When the CrTe(001) surface (Fm-3m) (17.2 Å thick film) is calculated with BLYP, the work function is 3.78 eV. When a (001) slab of low cristobalite (SiO₂) (8.8 Å thick film) is calculated with r2SCAN meta-GGA, the computed band gap E_g is 4.21 eV. As measured, bulk SiO2 (quartz, P3121) has a band gap of 9.0 eV (approximate). We ran DFT (PBE) on the rock-salt PbTe(110) surface (Fm-3m) (11.5 Å thick film) and found that its ionization potential is 4.47 eV. Experimentally, PbTe (Fm-3m) has an ionisation energy of 5 eV (photoemission threshold). When Sn₂Ge₅C (Pm) is calculated with r2SCAN meta-GGA (remark: doubtful: it includes the strain energy of another functional's geometry), the ΔE_f is 0.55 eV atom⁻¹. We ran MACE-MPA-0 (machine-learned potential) on Ni₂Al₅ (R-3m) and found that its wavenumber of the lowest-lying optical phonon at the Brillouin zone centre (negative if imaginary) is 55.78 cm^-1. We ran PBE+D3(BJ) on TiMo2VTe8 (Pm) and found that its electronic density of states near the Fermi level (within about 0.4 eV) is 0.515 states/eV per atom. We ran DFT (PBEsol) on a (111) film of Zr3Cd (about 8 Å thick) and found that its work function is 4.07 eV. We ran r2SCAN meta-GGA on the TiMo₃C₂N₂(11-20) surface (P-3m1) (7.1 Å thick film) and found that its γ_surf is 3.11 J m-2.